DFT results

| Crystal | Case | Theory | Remark | Result |
|---|---|---|---|---|
| isolated neutral Cr–Ge atom pair | lowest electronic state found, relative to the separate atoms | scalar-relativistic PBE0 | not checked against measurements | E_int at R = 0.25 Å 8205.2 eV; E_int at R = 0.3 Å 5327.2 eV; E_int at R = 0.35 Å 3662.3 eV; E_int at R = 0.4 Å 2554.9 eV; E_int at R = 0.45 Å 1764.4 eV; E_int at R = 0.5 Å 1249.4 eV |
| an isolated pair of neutral P and Ca atoms | lowest electronic state found, relative to the separate atoms | scalar-relativistic LDA | not checked against measurements | E_int at R = 1.6 Å 4.973 eV; E_int at R = 1.8 Å 0.925 eV; E_int at R = 2 Å -1.007 eV; E_int at R = 2.2 Å -1.793 eV |
| isolated neutral Br–Y atom pair | lowest electronic state found, relative to the separate atoms | scalar-relativistic MP2 | not checked against measurements | E_int at R = 0.8 Å 415.9 eV; E_int at R = 0.9 Å 271.4 eV; E_int at R = 1 Å 181.3 eV; E_int at R = 1.1 Å 122.2 eV; E_int at R = 1.3 Å 56.60 eV; E_int at R = 1.4 Å 37.73 eV |
| an isolated pair of neutral Be and Cr atoms | lowest electronic state found, relative to the separate atoms | scalar-relativistic CCSD(T) | not checked against measurements | E_int at R = 2.2 Å -0.419 eV |
| isolated neutral B–Pt atom pair | lowest electronic state found, relative to the separate atoms | scalar-relativistic r²SCAN | not checked against measurements | E_int at R = 0.5 Å 612.7 eV; E_int at R = 0.6 Å 345.0 eV; E_int at R = 0.7 Å 200.6 eV |
| an isolated pair of neutral V and In atoms | lowest electronic state found, relative to the separate atoms | scalar-relativistic PBE0 | not checked against measurements | E_int at R = 0.25 Å 11460.5 eV; E_int at R = 0.3 Å 7396.0 eV; E_int at R = 0.35 Å 4978.6 eV; E_int at R = 0.4 Å 3481.7 eV; E_int at R = 0.45 Å 2514.4 eV; E_int at R = 0.5 Å 1867.2 eV |
| isolated neutral Ti–Tl atom pair | lowest electronic state found, relative to the separate atoms | scalar-relativistic r²SCAN | not checked against measurements; r2SCAN's free Ti atom has a configuration that isn't the lowest in CCSD(T); lacks spin-orbit coupling, which matters here | E_int at R = 1.6 Å 16.81 eV; E_int at R = 1.8 Å 7.279 eV; E_int at R = 2 Å 2.434 eV; E_int at R = 2.2 Å 0.107 eV; E_int at R = 2.4 Å -0.899 eV |
| an isolated pair of neutral O and Pb atoms | lowest electronic state found, relative to the separate atoms | scalar-relativistic LDA | not checked against measurements | E_int at R = 0.5 Å 1035.3 eV; E_int at R = 0.6 Å 576.7 eV; E_int at R = 0.7 Å 334.5 eV; E_int at R = 0.8 Å 200.7 eV |
| an isolated pair of neutral V and Co atoms | lowest electronic state found, relative to the separate atoms | scalar-relativistic PBE0 | not checked against measurements | E_int at R = 1.1 Å 30.47 eV; E_int at R = 1.2 Å 16.14 eV; E_int at R = 1.3 Å 8.005 eV; E_int at R = 1.4 Å 3.646 eV; E_int at R = 1.5 Å 1.433 eV; E_int at R = 1.6 Å 0.386 eV |
| isolated neutral Si–Br atom pair | lowest electronic state found, relative to the separate atoms | scalar-relativistic CCSD(T) | not checked against measurements | E_int at R = 0.2 Å 9278.5 eV; E_int at R = 0.25 Å 5784.2 eV; E_int at R = 0.3 Å 3757.9 eV; E_int at R = 0.35 Å 2554.6 eV; E_int at R = 0.4 Å 1815.3 eV; E_int at R = 0.45 Å 1340.3 eV |
| isolated neutral Sr–Cs atom pair | lowest electronic state found, relative to the separate atoms | scalar-relativistic ωB97M-V | not checked against measurements | E_int at R = 2.4 Å 4.265 eV; E_int at R = 2.6 Å 2.758 eV; E_int at R = 2.8 Å 1.908 eV; E_int at R = 3 Å 1.397 eV; E_int at R = 3.25 Å 0.999 eV; E_int at R = 3.5 Å 0.577 eV |
| isolated neutral Ne–Ni atom pair | lowest electronic state found, relative to the separate atoms | scalar-relativistic CCSD(T) | not checked against measurements | E_int at R = 0.45 Å 745.0 eV; E_int at R = 0.5 Å 536.4 eV; E_int at R = 0.6 Å 298.2 eV; E_int at R = 0.7 Å 178.0 eV; E_int at R = 0.8 Å 110.1 eV; E_int at R = 0.9 Å 67.83 eV |
| isolated neutral Ni–Zr atom pair | lowest electronic state found, relative to the separate atoms | scalar-relativistic r²SCAN | not checked against measurements | E_int at R = 0.6 Å 994.6 eV; E_int at R = 0.7 Å 537.8 eV; E_int at R = 0.8 Å 298.8 eV |
| isolated neutral Be–Mn atom pair | lowest electronic state found, relative to the separate atoms | scalar-relativistic CCSD(T) | not checked against measurements | E_int at R = 0.8 Å 49.36 eV; E_int at R = 0.9 Å 29.93 eV; E_int at R = 1 Å 19.01 eV; E_int at R = 1.1 Å 12.73 eV; E_int at R = 1.2 Å 8.997 eV; E_int at R = 1.5 Å 3.895 eV |
| an isolated pair of neutral Si and Se atoms | lowest electronic state found, relative to the separate atoms | scalar-relativistic MP2 | not checked against measurements | E_int at R = 0.5 Å 968.5 eV; E_int at R = 0.6 Å 550.3 eV; E_int at R = 0.7 Å 316.3 eV; E_int at R = 0.8 Å 192.3 eV; E_int at R = 0.9 Å 123.0 eV; E_int at R = 1 Å 80.92 eV |
| an isolated pair of neutral Zr and Cd atoms | lowest electronic state found, relative to the separate atoms | scalar-relativistic CCSD(T) | not checked against measurements | E_int at R = 0.45 Å 3807.3 eV; E_int at R = 0.5 Å 2787.4 eV; E_int at R = 0.6 Å 1603.1 eV; E_int at R = 0.7 Å 957.7 eV; E_int at R = 0.8 Å 569.1 eV; E_int at R = 0.9 Å 344.4 eV |
| an isolated pair of neutral Na and Xe atoms | lowest electronic state found, relative to the separate atoms | scalar-relativistic PBE0 | not checked against measurements | E_int at R = 2 Å 4.135 eV; E_int at R = 2.2 Å 2.179 eV; E_int at R = 2.4 Å 1.165 eV; E_int at R = 2.6 Å 0.642 eV; E_int at R = 2.8 Å 0.367 eV; E_int at R = 3 Å 0.218 eV |
| isolated neutral Cu–Cd atom pair | lowest electronic state found, relative to the separate atoms | scalar-relativistic PBE0 | not checked against measurements | E_int at R = 0.3 Å 8708.7 eV; E_int at R = 0.35 Å 5846.9 eV; E_int at R = 0.4 Å 4068.5 eV; E_int at R = 0.45 Å 2935.9 eV; E_int at R = 0.5 Å 2111.7 eV; E_int at R = 0.6 Å 1109.2 eV |
| isolated neutral Al–Y atom pair | lowest electronic state found, relative to the separate atoms | scalar-relativistic CCSD(T) | not checked against measurements; less sure, as one determinant describes the pair poorly | E_int at R = 2.4 Å -0.627 eV |
| an isolated pair of neutral P and Kr atoms | lowest electronic state found, relative to the separate atoms | scalar-relativistic ωB97M-V | not checked against measurements | E_int at R = 1.8 Å 5.220 eV; E_int at R = 2 Å 2.867 eV; E_int at R = 2.2 Å 1.883 eV; E_int at R = 2.4 Å 1.504 eV; E_int at R = 2.6 Å 0.887 eV; E_int at R = 2.8 Å 0.474 eV |
| an isolated pair of neutral Cl and Bi atoms | lowest electronic state found, relative to the separate atoms | scalar-relativistic r²SCAN | not checked against measurements | E_int at R = 0.7 Å 695.3 eV; E_int at R = 0.8 Å 425.6 eV; E_int at R = 0.9 Å 270.1 eV |
| isolated neutral Mg–Hg atom pair | lowest electronic state found, relative to the separate atoms | scalar-relativistic PBE0 | not checked against measurements | E_int at R = 0.6 Å 799.8 eV; E_int at R = 0.7 Å 475.9 eV; E_int at R = 0.8 Å 298.0 eV; E_int at R = 0.9 Å 192.3 eV; E_int at R = 1 Å 124.9 eV; E_int at R = 1.1 Å 81.87 eV |
| isolated neutral F–Rb atom pair | lowest electronic state found, relative to the separate atoms | scalar-relativistic r²SCAN | not checked against measurements | E_int at R = 0.15 Å 11003.4 eV; E_int at R = 0.2 Å 6430.3 eV; E_int at R = 0.25 Å 4099.2 eV; E_int at R = 0.3 Å 2698.6 eV; E_int at R = 0.35 Å 1837.9 eV; E_int at R = 0.4 Å 1293.2 eV |
| an isolated pair of neutral Li and Te atoms | lowest electronic state found, relative to the separate atoms | scalar-relativistic r²SCAN | not checked against measurements | E_int at R = 0.35 Å 911.7 eV; E_int at R = 0.4 Å 654.6 eV; E_int at R = 0.45 Å 487.1 eV; E_int at R = 0.5 Å 372.0 eV; E_int at R = 0.6 Å 224.3 eV; E_int at R = 0.7 Å 137.0 eV |
| isolated neutral Mn–Xe atom pair | lowest electronic state found, relative to the separate atoms | scalar-relativistic r²SCAN | not checked against measurements | E_int at R = 0.7 Å 657.1 eV; E_int at R = 0.8 Å 411.0 eV; E_int at R = 0.9 Å 265.1 eV; E_int at R = 1 Å 171.1 eV; E_int at R = 1.1 Å 111.6 eV; E_int at R = 1.2 Å 75.39 eV |
| isolated neutral La–Hf atom pair | lowest electronic state found, relative to the separate atoms | scalar-relativistic MP2 | not checked against measurements; lacks spin-orbit coupling, which matters here | E_int at R = 2 Å 0.843 eV; E_int at R = 2.2 Å -1.963 eV; E_int at R = 2.4 Å -2.776 eV |
| isolated neutral Cr–Cs atom pair | lowest electronic state found, relative to the separate atoms | scalar-relativistic PBE0 | not checked against measurements | E_int at R = 1.3 Å 51.32 eV; E_int at R = 1.4 Å 34.80 eV; E_int at R = 1.5 Å 23.85 eV; E_int at R = 1.6 Å 16.52 eV; E_int at R = 1.8 Å 7.859 eV; E_int at R = 2 Å 3.791 eV |
| isolated neutral Co–Au atom pair | lowest electronic state found, relative to the separate atoms | scalar-relativistic MP2 | not checked against measurements | E_int at R = 0.35 Å 7591.5 eV; E_int at R = 0.9 Å 260.9 eV; E_int at R = 1 Å 160.4 eV; E_int at R = 1.1 Å 100.9 eV; E_int at R = 1.2 Å 63.10 eV; E_int at R = 1.3 Å 40.30 eV |
| isolated neutral O–Hg atom pair | lowest electronic state found, relative to the separate atoms | scalar-relativistic LDA | not checked against measurements | E_int at R = 0.5 Å 983.7 eV; E_int at R = 0.6 Å 539.9 eV; E_int at R = 0.7 Å 307.5 eV; E_int at R = 0.8 Å 181.3 eV; E_int at R = 0.9 Å 108.9 eV; E_int at R = 1 Å 65.31 eV |
| isolated neutral Mo–Ag atom pair | lowest electronic state found, relative to the separate atoms | scalar-relativistic PBE0 | not checked against measurements | E_int at R = 0.3 Å 11535.9 eV; E_int at R = 0.35 Å 7934.7 eV; E_int at R = 0.4 Å 5465.4 eV; E_int at R = 0.45 Å 3874.7 eV; E_int at R = 0.5 Å 2843.3 eV; E_int at R = 0.6 Å 1629.9 eV |
| isolated neutral Se–In atom pair | lowest electronic state found, relative to the separate atoms | scalar-relativistic ωB97M-V | not checked against measurements; the basis may hold a barely bound electron too tightly | E_int at R = 0.4 Å 4801.9 eV |
| isolated neutral Si–Cr atom pair | lowest electronic state found, relative to the separate atoms | scalar-relativistic MP2 | not checked against measurements; less sure, as one determinant describes the pair poorly | E_int at R = 0.7 Å 267.5 eV |